Simulation summary

## α-Ga2O3:Hf (R-3c) with 1.56% of Ga replaced by Hf (6.5 × 10^20 cm^-3), without spin-orbit coupling, periodic arrangement of neutral dopant atoms, undoped bulk r2SCAN cell dimensions
LAK on r2SCAN geometries results
remark: the same calculation in HSE06 missed its lab check
calculated change in E_g on adding as many electrons to the undoped host in jellium: -0.006 eV
Drude effective mass of the pure host with as many conduction electrons on a homogeneous positive background: 0.376 m0
bare plasma frequency ω_p of the dopant-free host with equally many electrons in jellium: 1.54 eV

## a-HfO2/a-Al2O3 stack, O atom (bonded to 3 Hf at 2.05 to 2.14 Å; 5.1 Å from the defect's centre; 5.8 Å into the amorphous HfO2 from the other interface) at an O vacancy (charge 0; 5.1 Å into the amorphous HfO2 from the interface) in a stack
PBEsol ΔSCF on HSE06 geometries results
remark: atoms' shifts narrowly missed their lab check; one small model of the interface
ΔE_B(O 1s) relative to the same atom in the defect-free system: -0.04 eV
initial-state contribution to the O 1s core-level shift relative to the same atom without the defect: -0.02 eV
final-state relaxation contribution to the O 1s BE shift vs. the same atom with no defect: -0.02 eV

## amorphous Ga-Zn oxide (Ga:Zn = 2:1), O atom (bonded to 2 Ga and 2 Zn; 3.73 Å from the defect) at interstitial H (charge -1; as H on metal; nearest metals Ga at 1.6 Å, Ga at 3.3 Å, Ga at 3.4 Å, Ga at 3.5 Å and Ga at 3.5 Å)
LAK on r2SCAN geometries results
remark: such values missed their lab check; a learned potential made the glass; usually not the lowest form at this charge; the sign means little, as η is near 1
electric quadrupole coupling constant C_Q of the O-17 nucleus: -3.67 MHz

## structurally distorted (100)-oriented cubic TaN with a bare surface, intact adsorbed CHF3, areal coverage of 0.65 per square nanometer
r2SCAN on r2SCAN+rVV10 geometries results
remark: the thin slab distorts; the surface is metastable, as it has a lower form
WF after adsorption: 3.15 eV

## amorphous In-Ga-Zn oxide (In:Ga:Zn = 3:2:1), O atom (bonded to 3 In and 1 Ga; 2.94 Å from the defect) at interstitial H (charge -1; as H on metal; nearest metals In at 1.8 Å, Ga at 2.5 Å, Zn at 2.7 Å, In at 3.0 Å and Ga at 3.1 Å)
LAK on r2SCAN geometries results
remark: such values missed their lab check; a learned potential made the glass; usually not the lowest form at this charge
electric quadrupole coupling constant C_Q of the O-17 nucleus: 1.04 MHz

## 4H-carborundum, S_C defect, 4H polytype, charge +1, spin 1/2, on the hexagonal site of C, about Cs symmetry, nucleus: Si with 4 C at 1.88 to 1.90 Å, 2.72 Å from the atom with the most spin
r2SCAN on HSE06 geometries results
site spin magnetisation (Voronoi-cell integration): 0.058 electrons

## baddeleyite (zirconium(IV) oxide), Pd_Zr defect, total magnetic moment 0 μB for q = 0 and 1 μB for q = -1
HSE06 + one-dimensional multiphonon theory results
remark: the host also self-traps holes; other routes probably dominate; such values missed their lab check badly, and real capture can be far faster
hole trapping cross-section at 300 K, direct multiphonon mechanism, trap charge -1 before capture: 5.4e-19 cm²
hole trapping cross-section at 150 K, direct multiphonon mechanism, trap charge -1 before capture: 4e-19 cm²
hole trapping cross-section at 450 K, direct multiphonon mechanism, trap charge -1 before capture: 1.1e-18 cm²
hole capture coefficient C_p at 300 K by direct multiphonon capture, initial charge state -1: 3.5e-12 cm³/s
thermal activation energy of σ_p near 300 K, hole capture by the defect in charge state -1: 0.03 eV

## uncovered (110) surface of GeO2 with the rutile structure, ordered monolayer of the amine C10H6F17N (R-NH2 → RNH2*, R = 1H,1H,2H,2H-perfluorodecyl), packing density 3.74 molecules/nm², 2 per supercell
rev-vdW-DF2 results
remark: this kind of calculation missed its lab check; sensitive to the slab's thickness; such tilts were far too large
average inclination of the tails to the substrate normal: 21.5 degrees

## Si (Fd-3m) with V on 1.56% of the Si sites (7.7×10²⁰ cm⁻³), periodic array of neutral dopants, at the undoped r2SCAN lattice, no spin-orbit coupling
LAK on r2SCAN geometries results
remark: not checked against measurements
calculated intrinsic band gap of the host material: 1.137 eV

## Si0.5Ge0.5(100)-(2×1) with one Cl per dimer atom, etch step Cl(g) → Cl (on its neighbour Si), with none of the surface's bonds parted (the first reaction of Cl• near the Si-Si back bond of (*Ge)(*GeCl)(*Si)SiCl), 1.22 nm² slab cell
RPBE//r2SCAN+rVV10 results
remark: r2SCAN+rVV10 missed its lab check on barriers; another bond may react more easily; its electronic state is in doubt; one random arrangement of the alloy; semilocal DFT tends to lower or remove radicals' barriers; the etchant has already bound at the start; the saddle may be that of another motion
E_TS − E_IS: 0.02 eV

## elemental rhodium (space group Fm-3m), under uniaxial compression along [110], all other stress components relaxed
DFT-PBEsol results
remark: past the first instability in r2SCAN
true stress in compression at 12% strain: 92.1 GPa
true stress in compression at 14% strain: 109.8 GPa
true stress in compression at 16% strain: 124.8 GPa
true stress in compression at 18% strain: 138.9 GPa
true stress in compression at 19% strain: 134.8 GPa
true stress in compression at 20% strain: 142.8 GPa

## surface-hydroxylated bixbyite-structured In2O3(111) bearing 3.4 bridge-bonded OH per nm², N atom (in C9H17N2Zr; bonded to 2 C and Zr) of the adsorbed product of the step O-H* + ZrCp(NMe2)3 → O-Zr(C5H5)(NMe2)2* + HNMe2, areal coverage of 0.56 per square nanometer
r2SCAN+rVV10 results
remark: the product may have lower forms
shortest N–C bond length: 1.47 Å
max. N-C bond distance: 1.48 Å
N–Zr bond length: 2.16 Å
Δz above the uppermost heavy atom of the adsorbate-free surface: 1.2 Å

## a-In-Zn-O (cation ratio In:Zn = 2:1), O atom (bonded to 2 In and 1 Zn; 3.32 Å from the defect) at an O vacancy with one H 2.7 Å away (charge -1; as H on metal; the missing O was bonded to 3 In and 1 Zn; the metals nearest to the vacant site are In at 1.5 Å, In at 2.1 Å, Zn at 2.2 Å, In at 2.4 Å and In at 3.7 Å)
HSE06 on r2SCAN geometries results
remark: such values missed their lab check; a learned potential made the glass; it may ionize in a larger cell; metals trap two of the electrons, and in HSE06 such forms are almost never as stable as charge +1
electric quadrupole coupling constant C_Q of the O-17 nucleus: 5.41 MHz

## gallium monophosphide, Pt_i defect
r2SCAN with HSE06 band edges results
remark: a lower state may be missing; a further charge may be stable; a charge may not be stable
max. stable charge state q: 2 e

## gas-phase ligand exchange between GaF3 and SiH2I2 to form GaF2I and SiH2FI
ωB97M-V//ωB97X-D3(BJ) results
Eckart transmission coefficient for the highest-energy transition state at 100 °C: 1
Eckart transmission coefficient for the highest-energy transition state at 200 °C: 1
Eckart transmission coefficient for the highest-energy transition state at 300 °C: 1
Eckart transmission coefficient for the highest-energy transition state at 400 °C: 1

## amorphous 2:3:1 indium-gallium-zinc oxide, O atom (bonded to 1 In and 2 Ga; 2.71 Å from the defect) at interstitial H (charge +1; as a hydroxyl; nearest metals Ga at 2.4 Å, Ga at 2.5 Å, Ga at 2.9 Å, Ga at 2.9 Å and In at 3.4 Å)
DFT (r2SCAN) results
remark: such values missed their lab check; a learned potential made the glass
electric quadrupole coupling constant C_Q of the O-17 nucleus: 4.78 MHz
asymmetry η_Q of the quadrupole coupling tensor: 0.70